Simulation summary

compound	symmetry	case	method	remark	result
wurtzite ZnO	P63mc	Pb on Zn's site, neutral, 1e20 defects/cm³	PBEsol (partly with r²SCAN force constants) + T-matrix and Boltzmann transport	the same calculation in r2SCAN missed its lab check	mean phonon-defect scattering rate (1.5 THz) 180 ns⁻¹; mean phonon-defect scattering rate (2 THz) 42 ns⁻¹; mean phonon-defect scattering rate (3 THz) 48 ns⁻¹; mean phonon-defect scattering rate (4 THz) 45 ns⁻¹
zinc-blende ZnS	F-43m	S on Zn's site, charge +1, Cs but nearly C2v symmetry, local vibrational mode: the highest of 3	HSE06 at r²SCAN's lattice	-	harmonic wavenumber (64-site cell, one k-point) 437 cm-1
elementary step Si₂H₆* → SiH₃SiH₂* + H* on Cl-covered Rh(211) with 5.6 preadsorbed Cl atoms per nm²	-	1.07 nm² cell	optB88-vdW//rev-vdW-DF2	the same calculation in rev-vdW-DF2 missed its lab check on clean surfaces' barriers; a bond is so stretched that an adsorbate may be little more than its pieces; an adsorbed state may be short-lived; the saddle has no imaginary mode on a rigid slab; the saddle is mainly another motion than the bond's breaking	reverse activation barrier from the separately adsorbed products 1.72 eV
shorted Hf₀.₅Zr₀.₅O₂ FeCAP (Pca21 phase, (001) orientation) with IrAl(110) on both sides	-	8 cation planes thick, ordered alloy, CsCl-type IrAl strained to fit the film, abrupt single-domain model, polarization counted from cubic fluorite, polarized from bottom to top, with one O moved from the film's outermost layer into the electrode at the top interface, one per 79 Å², neutral cell, planes counted from the interface that the polarization points away from	r²SCAN+rVV10	not checked against measurements; an electrode reconstructed; the defect may be spread over several sites	out-of-plane polar cation-anion offset in cation plane 2 0.27 Å; out-of-plane polar cation-anion offset in cation plane 3 0.29 Å; out-of-plane polar cation-anion offset in cation plane 4 0.29 Å; out-of-plane polar cation-anion offset in cation plane 5 0.30 Å; out-of-plane polar cation-anion offset in cation plane 6 0.30 Å; out-of-plane polar cation-anion offset in cation plane 7 0.30 Å
reaction Ru(C2H5)Cp(CO)2* → Ru(C2H5)(CO)2* + (Cp)* on Ru(10-15) precovered with 4.1 C2H5 per nm²	-	1.69 nm² cell	harmonic transition-state theory on optB88-vdW//rev-vdW-DF2	the same calculation in rev-vdW-DF2 missed its lab check on clean surfaces' barriers; the barrier may be far too high, as the path may not begin at the reactant's lowest pose; the saddle has no imaginary mode on a rigid slab; any barrier to entering the layer is left out; DFT didn't follow the whole path; may be too fast, as any rise to the separated fragments isn't counted	log10 of the reaction probability per collision from the gas (300 °C, if the layer doesn't block it) 0.0
α-AlF₃(011̄2) with an added AlF₃ monomer	-	reaction Al* + 3 F* + N2H4(g) → AlF3(N2H4)(g) at the added Al atom (originally bonded to 5 F), 1.92 nm² cell	ωB97M-V//r²SCAN+rVV10	not checked against measurements	overall reaction energy per atom removed 1.51 eV
aluminum nitride	-	Be_Al-Ca_Al pair, in its lowest form at each charge	HSE	not checked against measurements	lowest principal value of the elastic dipole (positive if it expands the crystal) (charge -1, Fermi level at the valence band top) 2.0 eV; middle principal value of the elastic dipole (positive if it expands the crystal) (charge -1, Fermi level at the valence band top) 13.1 eV; highest principal value of the elastic dipole (positive if it expands the crystal) (charge -1, Fermi level at the valence band top) 15.5 eV
Si₃Ge (P-4m2) at a substitutional Tl doping level of 1.5×10²¹/cm³ (12.5% of Ge positions)	-	ordered alloy, periodic array of neutral dopants, at the undoped r2SCAN lattice, no spin-orbit coupling	LAK on r²SCAN geometries	the same calculation in HSE06 missed its lab check	optical effective mass along c (undoped host with as many holes in rigid bands) 0.390 m_e; optical effective mass perpendicular to c (undoped host with as many holes in rigid bands) 0.388 m_e